[G0W0@HSE06] Tl3CuNb2Se12 [P21/c], on the r2SCAN+rVV10 structure: computed band gap = 1.89 eV